compound, symmetry, system, functional, result
WC, P63/mmc, -, MS2, density of states within about 0.2 eV of the Fermi level 0.268 states/eV per atom
WMoS2Se2, P3m1, "(0001) biaxial strain, ε = +3%", PBE+D3(BJ), strain normal to the (0001) plane -1.033 %
Ba2BiTaO6, Amm2, -, MACE-MPA-0 (machine-learned potential), volume 17.3 Å³/atom
RuNiAl2, P4/mmm, -, PBE, density of states within about 0.2 eV of the Fermi level 0.356 states/eV per atom; mean Fermi velocity 5.265 10⁵ m/s; shear modulus (Hill average) 101.0 GPa; Young's modulus (Hill average) 254.6 GPa; elastic constant C11 282.9 GPa; elastic constant C12 129.2 GPa